Calculated properties

Q: What does HSE06 give for interstitial H in amorphous InGaZnO4 (cooled at 270 K/ps) (Fermi level at the conduction band minimum, against ½H2) (remark: a learned potential made the glass; the activation energy is too high, to judge by measurements)?
A: The inter-sample standard deviation of the lowest formation energy plus the long-range migration barrier, charge state +1 is 0.17 eV.

Q: What does r²SCAN+rVV10//rev-vdW-DF2 give for the reaction Ru(dmbd)(CO)3* → Ru(CH3C(CH2)C(CH2)CH2)(CO)3* + H* on Ru(10-15) precovered with 5.9 NH per nm² (1.69 nm² cell, dmbd: 2,3-dimethylbutadiene) (remark: the same calculation in rev-vdW-DF2 missed its lab check on clean surfaces' barriers; the barrier may be far too high, as the path may not begin at the reactant's lowest pose; the layer rearranges into a higher form than its reference, and a lower one may exist; the search may have missed a lower arrangement of the layer; further bonds break past the saddle)?
A: The apparent activation barrier, referenced to the gas-phase reactant is -3.24 eV.

Q: What does r²SCAN+rVV10 with PBEsol's Born charges and ε∞ give for Ruddlesden-Popper Sr4Ti3O10 with 2 Ti replaced by Zr per 2 formula units (most stable configuration found, fully relaxed (zero stress), space group P21/c, RP cell axes ordered a ≤ b, single domain, clamped, 0 K) (remark: this method missed its lab check; the Ruddlesden-Popper cell can't hold tilts that may lower it; functionals disagree over twofold along one direction)?
A: The directionally averaged static relative permittivity ε_r is 139, the ε_s along a is 195, the static relative permittivity along the b axis is 195 and the zero-frequency relative permittivity for E ∥ c is 27.4.

Q: What does r²SCAN on HSE06 geometries give for Co replacing Ti (CoTi) in rutile titanium(IV) oxide (charge +1, spin 1, about C1 symmetry, nucleus: O with 3 Ti at 1.94 to 1.98 Å, 2.83 Å from the atom with the most spin) (remark: this charge is never the stable one; in a test radical the isotropic part was over 25% off the all-electron value)?
A: The a_iso(¹⁷O) is -1.79 MHz and the uniaxial hyperfine constant b of the oxygen-17 nucleus (A∥ = a + 2b) is -1.55 MHz.

Q: What does PBE0-D3(BJ)/SMD//B3LYP-D4 give for the Br2-induced oxidation in water of the In–N linkage in an InCl2(H2O)–NH2 cluster representing InN (stepwise oxidative pathway, 1 M etchant, 3 added explicit waters) (remark: this method missed its lab check; no saddle was found, so a constrained structure stands in for it; includes the metal's uptake of water; the metal may hold too few waters)?
A: The G_rel of the 1st TS (forming N–Br bond, 25 °C, zero at separated reactants) is 71.3 kJ/mol and the relative Gibbs energy of TS2 (Br-Br cleavage, 25 °C, separated reactants = 0) is 21.6 kJ/mol.

Task: estimate the binary-encounter-Bethe (BEB) theory on G0W0 levels//ωB97X-D3(BJ) result for gaseous [AlF3]2 (name: aluminium trifluoride dimer) (remark: this method missed its lab check).
Answer: total electron-impact ionization cross section at the peak 10.5 Å²

Task: estimate the HSE06 on r²SCAN geometries result for an In atom (bonded to 5 O; 3.78 Å from the defect) at an O vacancy (charge +2; the missing O was bonded to 1 In and 3 Zn; nearest metals Zn at 1.8 Å, Zn at 2.0 Å, In at 2.7 Å, Zn at 2.7 Å and In at 3.3 Å) in a-InZnO (In:Zn = 2:1) (remark: such values missed their lab check, which had only other elements; a learned potential made the glass).
Answer: ¹¹⁵In quadrupole coupling C_Q (eQV_zz/h) -323 MHz

Q: What does r²SCAN+rVV10 give for Au_2 on single-layer MoSe2 (lowest-energy isomer identified, without surface reaction) (remark: this method missed its lab check)?
A: The average adatom–adatom binding energy per atom of the cluster, isolated-adatom reference (positive = attractive) is 0.92 eV, the single-atom removal energy, referenced to an isolated adatom on the surface is 1.84 eV, the per-atom energy with the bulk metal as zero is 1.86 eV and the average binding energy per atom of the supported cluster, free-atom reference (positive = bound) is 1.96 eV.

Task: estimate the PBEsol on HSE06 geometries result for Ta on Zr's site next to interstitial H in monoclinic ZrO2 (space group P21/c) (charge +1, spin 1/2, about C1 symmetry, nucleus: Zr with 7 O at 2.05 to 2.28 Å, 3.43 Å from the atom with the most spin) (remark: hardly checked against measurements for such a metal; this charge is never the stable one; the isotropic part is numerically unsure by about 3 MHz; the isotropic part lacks core polarization).
Answer: isotropic ⁹¹Zr HFCC -4.60 MHz

Q: What does optB88-vdW//rev-vdW-DF2 give for the reaction HfCpCl3(g) + SiH3N(CH3)2(g) → HfSi(s) + CpH(g) + CH3NCH2(g) + 3 HCl(g) (remark: this method missed its lab check, putting depositions too far uphill)?
A: The reaction energy from total electronic energies is 5.62 eV, the reaction free energy at 200 °C with each gas at 1 bar is 3.58 eV, the reaction free energy at 300 °C with each gas at 1 bar is 3.19 eV and the reaction free energy at 400 °C with each gas at 1 bar is 2.81 eV.

Q: What does HSE06 give for Mn replacing Hf (MnHf) in ordered Hf0.5Zr0.5O2 (space group Pc) (polar orthorhombic phase, Hf and Zr in alternate (001) planes, charge +1, spin 2, about C1 symmetry, nucleus: Hf with 7 O at 2.02 to 2.35 Å, 3.32 Å from the atom with the most spin) (remark: a state with opposed spins is lower; the ground state is unsure)?
A: The Voronoi spin population of the atom is 0.002 electrons and the integrated d spin density inside the atomic PAW sphere is 0.002 electrons.

Task: estimate the HSE06 ΔSCF on r²SCAN+rVV10 geometries result for a surface O atom (bonded to O and 3 La; 2.7 Å below the adsorbate-free surface's top heavy atom) beside reacted XeF2 (split into Xe (with no bond to the surface) and 2 × F (on La)) on hydroxylated (0001) surface of hexagonal La2O3 with 10.0 OH groups per nm² (areal coverage of 0.83 per square nanometer) (remark: its lab check passed, but had no case like this; one of several forms of this termination; the surface is metastable, as it has a lower form; the substrate's O line converged slowly; other products may be lower; a little less sure, as it converged slowly).
Answer: O 1s CLS relative to the substrate component 3.03 eV

Task: estimate the optB88-vdW//rev-vdW-DF2 result for AlF3 at Al-terminated ZrAl3(110) (D0₂₃ phase) (remark: the same calculation in rev-vdW-DF2 missed its lab check).
Answer: adsorption energy ΔE_ads (exothermic negative) -2.31 eV and formation energy (reference species: Al(s), HF(g), H2(g)) -6.37 eV

Q: What does ωB97M-V/SMD//B3LYP-D4 with no outer waters give for the aqueous conversion of [Fe(C6H15NO3)(H2O)5]³⁺ (octahedral, sextet, ligand bound by 1 alcohol O, protonated at alcohol O ×2 and amine N) to [Fe(C6H16NO3)(OH)(H2O)4]³⁺ (octahedral, sextet, ligand bound by 1 alcohol OH, protonated at alcohol O ×2, amine N and coordinated alcohol O) (balanced by liquid water; ligand, in any protonation state: triethanolamine) (remark: not checked against measurements)?
A: The ΔG° at 25 °C is 16.8 kJ/mol.

Task: estimate the r²SCAN+rVV10 result for a loss peak (mostly the O-H stretch of OH bonded to two Hf) in the infrared difference spectrum (after less before, reacting groups only, field normal to the surface, 20 cm-1 line width) of the step O-H* + O-HfCl3* → (O)2HfCl2* + HCl (earlier: HfCl4 binds at O-H and loses Cl as HCl; one surface proton had also moved) on OH-terminated monoclinic HfO2(001) (7.6 bridging OH nm⁻²) (simulation cell of 1.1 nm²) (remark: not checked against measurements; the product may have lower forms).
Answer: I_IR lost per cell (one line of equal height) 14 km/mol

Task: estimate the r²SCAN molecular dynamics result for one impact of a neutral 50 eV Ar atom on H-passivated Si(111) (one H per top Si) after 5.2 per nm² of H-to-Cl exchange (normally incident, aimed 1.16 Å from Cl at height 2.0 Å and 1.16 Å from Si at depth 0.1 Å, substrate temperature 0 K, depths relative to the highest substrate atom, negative above it) (remark: one trajectory, not a mean).
Answer: increase in potential energy at t = 0.8 fs -0.01 eV, increase in potential energy at t = 5 fs 0.06 eV, increase in potential energy at t = 9.2 fs 0.84 eV, increase in potential energy at t = 13.5 fs 4.91 eV, increase in potential energy at t = 18.1 fs 12.80 eV and increase in potential energy at t = 19.1 fs 13.43 eV

Q: What does HSE06 give for the Sc-vacancy pair (ScAl–VAl) in 2H-aluminium nitride (charge -1, spin 1, about Cs symmetry, nucleus: Al with 4 N at 1.87 to 1.90 Å, 1.87 Å from the atom with the most spin, mean of 2 alike)?
A: The ²⁷Al quadrupolar coupling constant is 3.56 MHz, the η_EFG is 0.78, the Voronoi spin population of the atom is 0.000 electrons, the integrated s spin density inside the atomic PAW sphere is -0.003 electrons, the p-projected spin magnetization within the atom's PAW sphere is -0.005 electrons and the integrated d spin density inside the atomic PAW sphere is 0.004 electrons.

Task: estimate the HSE06 ΔSCF on r²SCAN geometries result for the Mg-S pair (MgGa–SO) in β-gallium sesquioxide (space group C2/m) (charge +3, on the O site with 3 Ga at 1.84 to 1.94 Å and the Ga site with 6 O at 1.94 to 2.07 Å, atom: Mg with 5 O at 1.93 to 2.20 Å and 1 S at 2.50 Å, part of the defect) (remark: such values missed their lab check, which had only other elements; the frozen core may make Mg's shifts 10 to 20% too large).
Answer: Mg 2p core-level binding energy shift relative to substitutional Mg on the Ga site in charge state -1 2.15 eV

Task: estimate the r²SCAN on r²SCAN+rVV10 geometries result for intact adsorbed TaCl5 on clean p(2×2)-reconstructed Si0.5Ge0.5(100) surface with asymmetric dimers (areal coverage of 0.82 per square nanometer) (remark: one random arrangement of the alloy; partly dissociated, with a bond stretched by over 18%).
Answer: E_vac(with adsorbate) − E_vac(without adsorbate) 0.07 eV

Task: estimate the r2SCAN result for F_O in amorphous Ga-Zn oxide (Ga:Zn = 1:5) (q = +1, fluoride, d(F–Ga) = 1.81 Å, d(F–Zn) = 2.01 Å) (remark: a learned potential made the glass).
Answer: highest harmonic frequency from a partial Hessian of the defect atoms only 547 cm-1 and net Bader charge of that fluorine atom -0.78 e

Task: estimate the r2SCAN result for H added to a Ga vacancy near the interface of amorphous HfO2 on amorphous InGaZnO4 (1.0 angstroms inside the InGaZnO4 (amorphous) from interface 1) (remark: one site in one model; the glass itself may hold the carrier; the defect moves or rebonds away from this site; includes a wider rearrangement of the stack; the same calculation in HSE06 missed its lab check).
Answer: (0/-2) charge transition level above the VBM of amorphous InGaZnO4 1.34 eV

Q: What does ωB97M-V//r²SCAN+rVV10 give for the reaction PH3(g) → PH2* + H* (dissociative adsorption; PH2 goes to the Ga atom and H to the As atom) at two top atoms that face each other across a trough (bare Ga and bare As) on clean (110) surface of GaAs (surface supercell of 1.35 nm²) (remark: not checked against measurements)?
A: The adsorption energy before reaction, E(adsorbed) − E(separated) is -0.78 eV and the reaction energy with the separated reactants as the zero of energy, to the product is -0.23 eV.

Task: estimate the RPBE//rev-vdW-DF2 result for the reaction CH2C(C)CC* → CHC(C)CC* + H* on Al/Ru-terminated RuAl(110).
Answer: transition-state energy relative to the adsorbed reactant 1.22 eV

Q: What does r²SCAN+rVV10 give for an individual Br atom on a defect-free, free-standing trigonal prismatic (1H) WSe2 monolayer (remark: r2SCAN+rVV10 missed the one such barrier measured; bonds of the sheet break open; new bonds form within the sheet; the atom probably desorbs more easily than it passes)?
A: The energy barrier from its landing spot through the sheet to the opposite side is 7.82 eV.

Q: What does r²SCAN ΔSCF give for Cd on Ga's site next to Si on Ga's site in wurtzite GaN (space group P63mc) (charge 0, atom: Cd with 4 N at 2.17 to 2.23 Å, part of the defect) (remark: such values missed their lab check, which had only other elements)?
A: The Cd 3d core-level binding energy shift relative to substitutional Cd on the Ga site in charge state -1 is 0.51 eV, the Cd 3d BE shift due to initial-state effects, relative to the Cd-on-Ga defect at q = -1 is 0.50 eV and the core-hole screening contribution to the Cd 3d binding-energy shift with respect to substitutional Cd_Ga with charge -1 is 0.01 eV.

Task: estimate the DD-PBE0 + transition-state theory with r²SCAN prefactors result for interstitial H in amorphous In-Al oxide (In:Al = 2:1) (mean over sites) (remark: a learned potential made the glass; not checked against measurements).
Answer: log10(rate/s⁻¹) at T = 100 °C, Grotthuss-type proton hop from O to O with the lowest barrier, charge +1 4.1, log10(rate/s⁻¹) at T = 250 °C, Grotthuss-type proton hop from O to O with the lowest barrier, charge +1 6.5 and log10(rate/s⁻¹) at T = 400 °C, Grotthuss-type proton hop from O to O with the lowest barrier, charge +1 7.9

Task: estimate the RPBE ΔSCF on r²SCAN+rVV10 geometries result for an S atom (bonded to 2 C, and to Co of the surface) of intact adsorbed thiophene on Co(0001) (clean surface) (areal coverage of 1.19 per square nanometer) (remark: its lab check passed, but had no case like this; at best metastable, as a reacted form is lower).
Answer: S 2p3/2 core-level binding energy relative to E_F (calibrated against one experimental peak) 163.51 eV

Q: What does PBEsol with a finer k-mesh on r²SCAN+rVV10 geometries give for a slab of hexagonal wurtzite Zn0.67Mg0.33O(0001) in contact on both sides with the Zr-terminated surface of short-circuited ZrB2(0001) electrodes (8 cation monolayers (ML), ordered zigzag-chain arrangement of the rarer cation, AlB2-type ZrB2 lattice-matched to the film by strain, one domain) (remark: the same calculation in HSE06 missed its lab check; an interface reacted; sensitive to the k-mesh; carriers spilled into the film in r2SCAN+rVV10, so barriers and fields reflect a pinned band edge, not the interface)?
A: The n-type Schottky barrier with polarisation pointing away from the interface is -0.71 eV, the φ_Bn at the interface where P points from the film into the electrode is -0.25 eV, the p-type Schottky barrier with polarisation pointing away from the interface is 2.30 eV and the Schottky barrier for holes Φ_Bp (P toward the contact) is 1.85 eV.

Q: What does DD-r²SCAN give for Na on a lattice site (NaC) in cubic diamond (carbon) (total spin moment of 3 μB in the 0 charge state and 2 μB in the -1 charge state) (remark: the spin is unsure; such values missed their lab check)?
A: The luminescence band width at 0 K for capture of an electron by the defect with charge 0 is 0.21 eV and the PL FWHM (0 K, hole capture, initial charge -1) is 0.11 eV.

Q: What does r²SCAN+rVV10 give for Be/Ti co-doped rocksalt GaN with 12.5% Be and 12.5% Ti on the cation sites (zero pressure, one Ga36Be6Ti6N48 SQS)?
A: The effective CN of Ga is 5.8, the average bond length of Ga is 2.092 Å, the effective CN of Ti is 5.0, the average bond length of Ti is 2.035 Å, the effective CN of Be is 3.0 and the average bond length of Be is 1.721 Å.

Task: estimate the LAK on r²SCAN geometries result for a Zn atom (with a share of the trapped electrons; neighbours O at 1.95, 2.04 and 2.11 Å; nearest metal In at 2.71 Å; 4.38 Å from the defect) at an O vacancy holding one H (charge -1; as H on metal; the missing O was bonded to 2 In and 1 Ga; nearest metals Ga at 2.0 Å, In at 2.4 Å, In at 2.4 Å, Zn at 3.1 Å and Ga at 3.1 Å) in amorphous In-Ga-Zn oxide (In:Ga:Zn = 2:1:3) (remark: such values missed their lab check; a learned potential made the glass; it may ionize in a larger cell; metals trap two of the electrons, and in HSE06 such forms are almost never as stable as charge +1; includes a lasting rearrangement of the glass; the sign means little, as η is near 1).
Answer: C_Q (e²qQ/h) of ⁶⁷Zn 16.1 MHz and quadrupolar asymmetry 0.96

Q: What does r²SCAN+rVV10 give for the removal of one surface atom as H2O(g) on rearranged form of α-cristobalite SiO2(101) with NH2, after adsorbing 0.6 HCl per nm² (1.63 nm² cell) (remark: not checked against measurements; an upper bound; the surface is metastable, as it has a lower form)?
A: The E_removal (easiest site found, any ligands from the surface) is 4.48 eV.